r2SCAN meta-GGA run on Al3 Sc1 (Pm3̄m), freestanding 1.89-nm-thick (111)-oriented thin film, 8 atomic layers, with 3.5 F atoms/nm² adsorbed in an ordered layer on the top face, 300 K, current along [10-1] (remark: not checked against measurements) finished: ballistic conductance per unit width = 8.06 G₀/nm, ballistic conductance per unit area = 0.331 ×10¹⁵ S/m², ballistic conductance per unit area normalised by its bulk value = 0.579, σ/σ_bulk in the constant relaxation time approximation with τ = τ_bulk = 0.300, fraction of the adsorbate-free film's ballistic conductance along the same lattice direction = 0.859
ωB97M(2)//PBE0-D3(BJ) run on gas-phase reaction Al(CH3CH(CH2)CH3)2(CH2CHCH2) → Al(CH3CH(CH2)CH3)(CH2CHCH2)(CH3) + CH3CHCH2 (remark: the same calculation in ωB97M-V missed its lab check on main-group barriers; a bond opens before this saddle, over an unknown barrier) finished: ΔH‡ at 298 K for one step = 152.8 kJ/mol
PBE0-D3(BJ) run on gaseous Ta((CH3)3CN)(N(CH3)2)3 finished: permanent dipole moment = 1.49 D, highest occupied molecular orbital (HOMO) level = -5.67 eV, computed frontier orbital energy gap = 5.37 eV, zero-point vibration energy = 975.5 kJ/mol, absolute entropy at 298 K and standard pressure = 642 J/(mol K)
ωB97M-V//ωB97X-D3(BJ) run on electron-impact polar dissociation of CaF gas to F⁻ + Ca⁺ (remark: not checked against measurements) finished: thermochemical onset at 0 K = 8.16 eV
ωB97M-V//ωB97X-D3(BJ) run on gas-phase dissociative electron attachment e⁻ + ZrCpCl → ZrCl + Cp⁻ (remark: not checked against measurements; a ground state's spin is unsure) finished: thermochemical onset at 0 K = 3.20 eV
PBEsol (partly with r2SCAN force constants) + T-matrix run on bixbyite In₂O₃ (Ia3̄), O vacancy, neutral (remark: not checked against measurements; a lower structure may have been missed; this charge state may not be the stable one) finished: resonance frequency for phonon scattering = 1.4 THz
RPBE + transition-state theory with a kT/h prefactor run on regular Hf-O bond near the a-HfO₂/a-InGaZnO₄ interface, 1.5 Å into the amorphous HfO2 from interface 2, total charge 0, reaction: Hf-O + H2 → Hf-H + H-O (remark: one path at one site in one model; more than one step, with one saddle converged; not checked against measurements) finished: log10 of the zero-point-energy-corrected forward reaction frequency in Hz (s⁻¹) at 125 °C = 1.6, log10 of the zero-point-energy-corrected forward reaction frequency in Hz (s⁻¹) at 400 °C = 6.4, log10 of the backward rate constant in s⁻¹, including ZPE correction, at 125 °C = 7.4, log10 of the backward rate constant in s⁻¹, including ZPE correction, at 400 °C = 9.9
PBEsol + dilute-defect thermodynamics with r2SCAN vibrations run on Al3 Ni5 (Cmmm), nickel-on-aluminum antisite defect (Ni_Al), site of multiplicity 4 and symmetry m2m, with the a axis shorter than b (remark: not checked against measurements) finished: log10 of the equilibrium defect concentration per lattice site at 400 °C in the stoichiometric crystal = -8.0, log10 of the equilibrium defect concentration per lattice site at 400 °C with 0.2 at.% excess Al = -9.3, log10 of the equilibrium defect concentration per lattice site at 400 °C with 0.2 at.% excess Ni = -6.7
harmonic transition-state theory on rev-vdW-DF2 run on HCOOH* → COOH* + H* on Mo(110) already carrying 5.3 × 10¹⁴ Cl adatoms/cm², 1.12 nm² cell (remark: this method missed its lab check on clean surfaces' barriers; the barrier may be too high, as the path starts above the reactants' lowest state; the layer rearranges into a higher form than its reference, and a lower one may exist; any barrier to entering the layer is left out) finished: log10 of the reactive sticking coefficient at 300 °C, neglecting site blocking by the layer = 0.0
r2SCAN+rVV10 run on ZrCp(NMe2)3 adsorbed on 4H-SiC(0001), with one H on each top Si atom, coverage 1.02 per nm², intact finished: adsorption-induced deformation energy of the surface = 0.00 eV, deformation energy of the adsorbate = 0.02 eV, interaction energy of the strained adsorbate and surface in the distortion/interaction analysis = -0.57 eV, nonlocal dispersion contribution to the adsorption energy = -0.55 eV
r2SCAN on r2SCAN+rVV10 geometries run on vacuum-separated HfO₂ (100) slab containing 8 cation planes and constructed from the tetragonal structure (space group P42/nmc), indexed on a 3.6 × 3.6 × 5.2 Å cell, with 2 H2O taken up on each face per 37 Å² cell (remark: the same calculation in r2SCAN+rVV10 missed its lab check; rough, as the bare film leaves this phase) finished: energy of adsorption on the initially bare film, per H₂O (negative when energetically favoured) = -1.389 eV
r2SCAN+rVV10 run on one Co atom on free-standing graphene with a single C vacancy, at 2% biaxial tension, where it lands (remark: this method missed its lab check) finished: distance from the sheet's mid-plane = 0.89 Å